trigonal LiNbO3, neutral niobium-on-lithium antisite, supercell size: 40 atoms, reference: pure elements
functional: DFT-r2SCAN
formation energy E_f: 2.82 eV

CoCuSi2 (Pmn21), (100) facet, 6.8-Å-thick slab
functional: DFT-PBEsol
E_surf: 1.99 J/m2

Pb3ZrTi2O9 (P4mm)
functional: PBE0
calculated max. energy gap near EF: 3.911 eV
calculated HOMO-LUMO energy gap ΔEHL: 3.911 eV

Hf2ZrTiO8 (I-4)
functional: DFT-HSE06
remark: doubtful: it includes the strain energy of another functional's geometry
formation energy referenced to the I41/a phases of HfZrO4 and HfTiO4: 2.772 meV atom⁻¹

NbWSe4 (P-6m2), Fe substituting for W, 1 in 4
functional: MACE-MPA-0 (machine-learned potential)
remark: doubtful: it includes the strain energy of another functional's geometry
energy of substitution: 1.47 eV

ZrP2S6 (P42/m)
functional: DFT-PBEsol
remark: doubtful: it includes the strain energy of another functional's geometry
ΔEf: -0.82 eV per atom

In5As3Sb2 (Imm2), (100) surface, 4.5 Å film
functional: MACE-MPA-0 (machine-learned potential)
E_surf: 0.36 J/m2

NbSiC2 (P3m1), nitrogen dopant on a carbon site (site 1 of 6), 5.56% N-doped
functional: DFT-r2SCAN
density of electronic states g(E) within roughly 0.4 eV on either side of the Fermi level: 0.348 states/eV per atom

Na2ZnGeO4 (C2221), (010) surface, 7.7 Å film
functional: DFT-PBEsol
calculated min. direct gap: 2.389 eV

VNbO4 (F222)
functional: DFT-PBEsol
lattice parameter a: 5.456 Å
unit-cell edge length b: 5.457 Å
unit cell dimension c: 9.629 Å
density: 4.815 g/cc
avg. NN distance rNN: 1.969 Å
average distance between V and its 6 nearest neighbours: 1.987 Å

SrPbTi2O6 (Pmm2), neutral native oxygen interstitial, 30 atoms per supercell
functional: PW91
calculated max. energy gap near EF: 2.256 eV
calculated HOMO-LUMO energy gap ΔEHL: 2.256 eV
expt.: Pb0.5Sr0.5TiO3 (alloy): optical gap = 3.55 eV (film)

PdPt3Hg2Te6 (P-3m1)
functional: PET-OMat-S (machine-learned potential)
single-crystal elastic constant C44: 18.69 GPa
maximum zone-centre vibrational frequency of the computational cell: 182.6 cm⁻¹
formation energy referenced to the P-3m1 phases of Pt2HgTe3 and Pd2HgTe3: -0.672 meV atom⁻¹
νH: 0.334
polycrystalline longitudinal sound velocity: 2.781 km/s
transverse acoustic velocity vT in polycrystalline form: 1.389 km/s

WMo2 (Fmmm), (001) facet, 6.7-Å-thick slab
functional: optB86b-vdW
density of electronic states g(E) within roughly 0.2 eV on either side of the Fermi level: 0.966 states/eV per atom

Sc3AlIn2N6 (C2/m)
functional: MACE-MPA-0 (machine-learned potential)
remark: without LO-TO splitting
maximum zone-center phonon frequency (no LO-TO splitting): 558 cm⁻¹

LaRuSi (P4/nmm), iron dopant on a ruthenium site, sublattice concentration 1/8
functional: DFT-PBEsol
energy of substitution: 0.60 eV

Ni3Sn (P63/mmc), (0001) facet, 8.4-Å-thick slab
functional: WC
remark: doubtful
density of electronic states g(E) within roughly 0.2 eV on either side of the Fermi level: 0.921 states/eV per atom

cubic Li2S, (110) facet, 8.1-Å-thick slab
functional: WC
conduction band minimum below the vacuum level: 1.82 eV

ordered In0.5Ga0.5Sb (Cm)
functional: DFT-PBEsol
remark: doubtful: it includes the strain energy of another functional's geometry
ΔEf: -0.09 eV per atom

MoHfS4 (P-6m2), bismuth dopant on a sulfur site (next to 3 Mo), 25% Bi-doped
functional: PBE+D3(BJ)
density of electronic states g(E) within roughly 0.4 eV on either side of the Fermi level: 0.565 states/eV per atom

ordered SnSe0.5Te0.5 (R-3m), (11-20) facet, 6.5-Å-thick slab
functional: DFT-PBEsol
work function φ: 4.32 eV

NaLi5S6 (Amm2)
functional: PET-OMat-S (machine-learned potential)
V/N: 17.9 A^3/atom

orthorhombic PtGe
functional: DFT (LDA)
density of electronic states g(E) within roughly 0.2 eV on either side of the Fermi level: 0.259 states/eV per atom

tetragonal Mn2As (P4/nmm), (001) surface, 12.6 Å film
functional: DFT-PBE
density of electronic states g(E) within roughly 0.2 eV on either side of the Fermi level: 1.034 states/eV per atom
spin polarisation near the Fermi level: -40.52 %
maximum local spin moment: 3.307 Bohr magnetons

Ni2In3 (P-3m1), (10-10) facet, 3.8-Å-thick slab
functional: DFT-PBEsol
avg. NN distance rNN: 2.479 Å
extent of the slab's atomic coordinates along the surface normal: 2.811 Å
shortest interatomic contact: 2.392 Å